Simulation summary

compound, space group, functional, formation enthalpy [eV per atom]
zirconium tantalum aluminum carbide ZrTaAlC, #164, PBEsol, -0.63